First-principles data

* AlGaHf6 [P-6m2]: SevenNet-0 (machine-learned potential) (remark: without LO-TO splitting) highest phonon wavenumber at q = 0 (without LO–TO splitting) 210 cm-1
* Rh6Zr7 [R-3m]: MACE-MPA-0 (machine-learned potential) (remark: without LO-TO splitting) highest phonon wavenumber at q = 0 (without LO–TO splitting) 224 cm-1
* CoNi5 [P4/mmm]: GGA-PBEsol (remark: without LO-TO splitting) highest phonon wavenumber at q = 0 (without LO–TO splitting) 299 cm-1
* BaCuLaS2Te [Cmcm]: PET-OMAD-S (machine-learned potential) (remark: without LO-TO splitting) highest phonon wavenumber at q = 0 (without LO–TO splitting) 260 cm-1